[r2SCAN meta-GGA] Lu₆Ge₄O₁₇(102̄) (space group P2/c, No. 13), O-terminated, with half a plane of O and Lu beneath, from the bulk band edges: ionization potential = 6.95 eV
[r2SCAN meta-GGA] Nb₄O₅(100) (space group P4₂/nmc, No. 137), NbO₂-terminated, with Nb₂O beneath, from the bulk band edges: ionization potential = 4.19 eV